Calculated properties

monoclinic W2TaVC2 (Cm, no. 8)
functional: HSE
ΔEf: -0.3 eV/atom

monoclinic Rb4HCl2Br (P2/m, no. 10), ε_[100] = +1%, uniaxial
functional: B1WC
calculated direct gap Eg,dir: 4.834 eV

orthorhombic Ni5Ag (Cmmm, no. 65)
functional: r²SCAN
density: 9.552 g/cm^3
mean NN distance: 2.468 angstrom
lattice parameter along the a axis: 3.602 angstrom
length of lattice vector b: 10.75 angstrom
c-axis lattice parameter: 3.604 angstrom
mean distance d_avg of the 12 nearest atoms from the Ag site: 2.581 angstrom

tetragonal MgTeO4 (I-4, no. 82)
functional: r²SCAN
me*: 0.74 mₑ

ZrNbGe2Sb2 (P4mm)
functional: GGA-PBEsol
volume per atom: 20 Å³ per atom

hexagonal RbKNaAs (P6_3mc, no. 186)
functional: r²SCAN0
volume per atom: 34 Å³ per atom

orthorhombic BaCaCdSe3 (Cmcm, no. 63), constrained to the BaCaCdS3 lattice
functional: r²SCAN
mean NN distance: 2.738 angstrom
Se-site bond distance averaged over the first neighbor shell: 2.817 angstrom

monoclinic AgCa2Br5 (C2/c, no. 15)
functional: GGA-PBEsol
remark: doubtful
mh* (harmonic average over directions): 0.864 mₑ

HfZr3C4 (Pm-3m)
functional: GGA-PBEsol
density of states N(E) averaged over approximately EF ± 0.2 eV: 0.145 states/eV per atom

trigonal InGa4AlP6 (P3m1, no. 156)
functional: LDA
volume per atom: 21 Å³ per atom

orthorhombic LiY2O3H (Immm, no. 71)
functional: HSE
me*: 0.53 mₑ

In2MnMgF6 (Fm-3m)
functional: HSE
volume per atom: 15 Å³ per atom